Computed values

orthorhombic Fe₂Pd₇(0 1 0) slab [No. 69]
functional: r²SCAN
WF: 4.7 eV

LuNiGe [Pnma], (201) surface, no spin
functional: r²SCAN
WF: 3.7 eV

rhombohedral Hf₂N₃H₂(0001) slab [No. 166]
functional: rev-vdW-DF2
WF: 2.5 eV

triclinic V₁₁Se₁₆(1 0 0) slab [No. 2]
functional: GGA-PBEsol
WF: 4.8 eV

cubic Y₂Pd₆B(1 1 1) slab [No. 225]
functional: r²SCAN
WF: 4.4 eV

Gd4IrTe3 [I-43m], (110) surface
functional: r²SCAN+rVV10
WF: 3.6 eV

hexagonal CeNi₃(0001) slab [No. 194], NM calculation
functional: r²SCAN+rVV10
WF: 3.5 eV

orthorhombic Mg₂Ni₃Pt(1 3 0) slab [No. 63]
functional: r²SCAN
WF: 4.2 eV

Sc2GaTe [P21/m], (012) surface
functional: r²SCAN
WF: 3.9 eV

orthorhombic HfTi₂Si₆(1 3 3) slab [No. 63]
functional: r²SCAN
WF: 4.4 eV

trigonal ScGa₃Al₂(011̄1) slab [No. 164]
functional: r²SCAN
WF: 4.1 eV

monoclinic MgWN₂(1 1 1) slab [No. 11]
functional: r²SCAN+rVV10
WF: 3.0 eV

C40 niobium digermanide(101̄1) slab
functional: r²SCAN+rVV10
WF: 4.6 eV

tetragonal LiTaAl₂(1 1 1) slab [No. 123]
functional: r²SCAN
WF: 4.3 eV

ScTiCo2Si2 [P21/m], (10-1) surface
functional: r²SCAN
WF: 3.5 eV

CoGa4 [R-3m], (11-26) surface, no spin
functional: r²SCAN
WF: 4.4 eV

orthorhombic TaGa(1 1 1) slab [No. 63]
functional: r²SCAN
WF: 4.8 eV

Hf2Hg2N [P-3m1], (0001) surface
functional: r²SCAN
WF: 4.7 eV

hexagonal Ca₁₂RhCu₁₁As₁₂(101̄0) slab [No. 189]
functional: r²SCAN
WF: 4.0 eV

B33 HfNi(1 1 1) slab, NM calculation
functional: r²SCAN
WF: 4.1 eV

Th4AgHg [I422], (332) surface
functional: r²SCAN+rVV10
WF: 3.6 eV

tetragonal Na₂Th₂Ir₅Si₅(0 0 1) slab [No. 129]
functional: r²SCAN+rVV10
WF: 2.9 eV

monoclinic Zr₅O₂(1 0 0) slab [No. 15]
functional: r²SCAN
WF: 3.3 eV

monoclinic NbNi₂Te₃(1 0 1̄) slab [No. 11], NM calculation
functional: r²SCAN+rVV10
WF: 4.8 eV

orthorhombic TiWB₃(1 7 0) slab [No. 63]
functional: r²SCAN
WF: 4.6 eV

tetragonal TaAu₂(1 1 0) slab [No. 139]
functional: r²SCAN
WF: 4.9 eV

monoclinic FeCoP₂(1 0 1) slab [No. 11], NM calculation
functional: r²SCAN
WF: 5.4 eV

cubic Ca₃ZnO(1 1 0) slab [No. 221]
functional: GGA-PBEsol
WF: 2.6 eV

hexagonal Zr₄C₂PCl₂(0001) slab [No. 194]
functional: r²SCAN
WF: 4.4 eV

Co6GeSi [P4/mmm], (111) surface
functional: r²SCAN
WF: 4.4 eV

orthorhombic YPbSnGe(0 8 1) slab [No. 63]
functional: LDA
WF: 4.2 eV

TaFeRuAl [F-43m], (110) surface, no spin
functional: r²SCAN
WF: 4.6 eV